Calculated properties

We ran r2SCAN+rVV10 with HSE06 band edges on the GaAs(110) (F4̄3m)/SrTiO₃(110) (Pm3̄m) interface, coincidence cell 4 and found that its valence offset (film less substrate) is 2.14 eV and its conduction offset (film less substrate) is 0.115 eV. In experiments on the interface of GaAs with SrTiO3, the valence band offset is 2.5 eV (GaAs's edge is the higher, MBE film, XPS) and the conduction band offset is 0.6 eV (in size, MBE film, XPS).
When the AgAlTe₂(101) (I4̄2d)/YVO₄(100) (I4₁/amd) interface is calculated with r2SCAN+rVV10 with HSE06 band edges, the valence offset (film less substrate) is 3.63 eV and the conduction offset (film less substrate) is 1.14 eV.
When the Cs₂P₃(111) (Fmmm)/NaTlO₂(101̄1) (R3̄m) interface is calculated with r2SCAN+rVV10 with HSE06 band edges, the valence offset (film less substrate) is 1.83 eV and the conduction offset (film less substrate) is 1.39 eV.
We ran r2SCAN+rVV10 with HSE06 band edges on Fm-3m CaS(100) on F-43m AlAs(100) and found that its valence offset (film less substrate) is -1.68 eV and its conduction offset (film less substrate) is -0.262 eV.
We ran r2SCAN+rVV10 with HSE06 band edges on Pnma Sr2Ge(100) on Fm-3m KBr(110) and found that its valence offset (film less substrate) is 4.21 eV and its conduction offset (film less substrate) is -0.526 eV.
We ran r2SCAN+rVV10 with HSE06 band edges on the Cu₂CdSiTe₄(001) (I4̄2m)/ZnTe(100) (F4̄3m) interface and found that its valence offset (film less substrate) is -0.332 eV and its conduction offset (film less substrate) is -1.23 eV.
We ran r2SCAN+rVV10 with HSE06 band edges on Cmc21 Si2N2O(110) on R-3c RhF3(01-12) and found that its valence offset (film less substrate) is 0.356 eV and its conduction offset (film less substrate) is 3.80 eV.
When the BaHCl(001) (P4/nmm)/GaAs(110) (F4̄3m) interface is calculated with r2SCAN+rVV10 with HSE06 band edges, the valence offset (film less substrate) is -1.34 eV and the conduction offset (film less substrate) is 1.79 eV.
When P-4m2 InGaSb2(001) [zincblende (100)] on Pm-3m BaSnO3(100) is calculated with r2SCAN+rVV10 with HSE06 band edges, the valence offset (film less substrate) is 3.13 eV and the conduction offset (film less substrate) is 0.656 eV.
When F-43m ZnSe(111)A on Fddd RuAl2(001) is calculated with r2SCAN+rVV10 with HSE06 band edges, the valence offset (film less substrate) is -0.717 eV and the conduction offset (film less substrate) is 1.03 eV.
We ran r2SCAN+rVV10 with HSE06 band edges on P63mc ZnS(10-10) on P4mm PbTiO3(100) and found that its valence offset (film less substrate) is 0.517 eV and its conduction offset (film less substrate) is 1.10 eV.
When the MgAs₄(100) (P4₁2₁2)/Si(100) (Fd3̄m) interface, coincidence cell 2 is calculated with r2SCAN+rVV10 with HSE06 band edges, the valence offset (film less substrate) is -0.131 eV and the conduction offset (film less substrate) is 0.156 eV.